HSE06 (partly with r²SCAN force constants) + T-matrix and Boltzmann transport predicts that vanadium incorporated on the C sublattice in 4H-silicon carbide (P63mc) (4H structure, vanadium relaxes away from the quasi-cubic carbon site to resemble an interstitial next to a vacancy, net charge +3, 1 × 10^20 defects/cm^3, ignoring scattering by free carriers, mean over all directions) (remark: the same calculation in r2SCAN missed its lab check on dopants that give free carriers; the defect's scattering is probably a little low; from a small supercell, whose images affect the defect strongly) has a κ_lat at 300 K with boundary scattering (L = 20 nm) of 20.9 W m-1 K-1, a κ_lat at 300 K with boundary scattering (L = 100 nm) of 38.3 W m-1 K-1 and a κ_lat at 300 K with boundary scattering (L = 1000 nm) of 63.7 W m-1 K-1.